[GGA-PBEsol] ordered Hf0.5Ti0.5N [P4/mmm, no. 123], oxygen replacing nitrogen (O(N)) (next to 2 Hf and 4 Ti), 1-in-16 replacement: substitution energy = -1.67 eV